DFT results

| Formula | Symmetry | System | Method | Remark | Result |
|---|---|---|---|---|---|
| InPS₂Se₂ | P1 | - | PBEsol | - | formation energy from the elements -0.3 eV per atom |
| SnAu₆Pd | I4/mmm | - | PBEsol | - | compression modulus 160 GPa |
| C₅H₁₁NO₂ | P2₁/c | at 6 GPa | r2SCAN+D3(BJ) | - | longest N–X distance (X = first-shell neighbor) 1.017 Å; volume change -21.06 % |
| Rb₂SiSb₂ | Ibam | +1% biaxial strain in the (010) plane | DD-r2SCANH | - | calculated smallest valence-to-conduction band gap at the same k-point 1.772 eV |
| Ca₂SeF₂ | P3̄m1 | on the lattice of Ca2SF2 | r2SCAN | - | calculated energy gap 3.3 eV |
| Pt₂TiSe₅Te | Cm | - | r2SCAN+rVV10 | - | volume per atom 24 Å^3/atom |
| NiNb | Pmma | +1.2% uniaxial strain along [001] | r2SCAN | - | D(E) averaged from about 0.2 eV below to about 0.2 eV above E_F 1.045 states/eV per atom; mean Fermi speed 3.073 10⁵ m/s; total energy per atom referenced to zero strain 0.875 meV/atom; uniaxial stress (+ tensile, − compressive) 2.109 GPa |
| AuYTe₂ | P3̄m1 | - | r2SCAN | doubtful: the gap is so narrow that the bands may be inverted | m_e* 0.31 m0 |
| C₆H₆F₈O₆ | C2/c | at 3 GPa | rVV10 | - | hole effective mass (harmonic mean over directions) 2.187 m0 |
| Pb3HgTe4 | P1 | P1 order with 46% unlike pairs | PET-OMat-S (machine-learned potential) | - | polycrystalline shear modulus in the Voigt-Reuss-Hill approximation 12.89 GPa; Hill Young's modulus E_H 32.35 GPa; highest zone-center phonon frequency of the computed cell 154.8 cm^-1; E − E(C2/m ordering) -2.095 meV/atom; Poisson's ratio (Hill) 0.255; polycrystalline longitudinal elastic wave velocity v_l 2.245 km/s |
| Mn2CuGe | P4/mmm | spins 90° spiral | LDA | - | net magnetic moment μ 0.0 μB/atom |
| PtVTiS₆ | Cm | - | r2SCAN+rVV10 | - | net magnetic moment μ 0.1 μB/atom |
| PtSnO₄ | I4₁md | - | r2SCAN | - | volume per atom 12 Å^3/atom |
| Sr₄BaO₅ | C2/m | - | PBEsol+D3 | doubtful: it includes the strain energy of another functional's geometry | formation energy from the elements -3.0 eV per atom |
| MgNi₅As | P4/mmm | - | PET-OMat-S (machine-learned potential) | - | compression modulus 141 GPa |
| ε-nickel nitride | - | +1% uniaxial strain along [1-100], other dimensions held | HSE06 | - | D(E) averaged from about 0.2 eV below to about 0.2 eV above E_F 0.332 states/eV per atom |
| PdS₆Br₂ | P1̄ | -1% uniaxial strain along [001] | SOGGA11-X | - | calculated smallest valence-to-conduction band gap at the same k-point 4.029 eV |
| Ni₅Cu₅Co₂ | C2/m | -0.75% biaxial strain in the (001) plane | PET-OMat-S (machine-learned potential) | - | volume per atom 11 Å^3/atom |
| Pd₃IrFe₄ | P4/mmm | - | r2SCAN | - | calculated energy gap 0.0 eV |
| GaAl₃N₃P | Pm | - | r2SCAN | - | volume per atom 13 Å^3/atom |
| FeTe5 | Cmmm | - | SevenNet-0 (machine-learned potential) | doubtful: it relaxed to a cell whose proportions differ from the given one's by over 8% | formation energy from the elements 0.0 eV per atom |
| PdSr₃Ca | I4mm | on the lattice of BaSr3Pd | PET-MAD-S 1.6 (machine-learned potential) | - | compression modulus 17 GPa |
| AlAuGeSe₄ | I4̄ | - | PBEsol | - | Debye temperature derived from elastic moduli 213.9 K |
| Nb2Mo5 | I4/mmm | -1.6% uniaxial strain along [110] | PBEsol | - | volume per atom 16 Å^3/atom |
| Sr2IrGe | R3m | - | HSE06 | - | wavenumber of the lowest-lying optical phonon at the Brillouin zone centre (negative if imaginary) 78.05 cm^-1 |
| AgHg2InS4 | Cm | - | HSE06 | - | E_onset (α = 10 μm⁻¹) 2.451 eV; reflectance at 589 nm 21.61 %; real refractive index (589 nm) 2.675; optical extinction coefficient at a wavelength of 589 nm 0.381; real refractive index (193 nm) 2.293; optical extinction coefficient at a wavelength of 193 nm 1.278 |
| orthorhombic calcium zirconate | Pnma | +2.4% biaxial strain in the (010) plane, other dimensions held | HSE06 | - | mean NN distance 2.169 Å; min. Zr–1NN distance 2.100 Å; longest Zr–X distance (X = first-shell neighbor) 2.137 Å |
| InSbS₂ | P4/mmm | - | GAM | doubtful | Poisson's ratio (Hill) 0.347; isotropic aggregate V_S 1.742 km/s; Debye temperature derived from elastic moduli 198.4 K |
| In₃YC₃ | P6₃/mmc | - | HSE06 | - | calculated smallest valence-to-conduction band gap at the same k-point 1.095 eV; hole effective mass (harmonic mean over directions) 0.227 m0 |
| CoZrLiSi | P4̄3m | - | r2SCAN | - | mass density 5.717 g/cm^3; mean NN distance 2.566 Å; lattice parameter a 5.992 Å |
| BaSn | R-3m | - | LDA | doubtful | D(E) averaged from about 0.2 eV below to about 0.2 eV above E_F 0.852 states/eV per atom; mean Fermi speed 5.356 10⁵ m/s |
| barium metasilicate (BaSiO₃) | R3̄m | -1.5% biaxial strain in the (0001) plane | HSE03 | - | calculated energy gap 5.5 eV |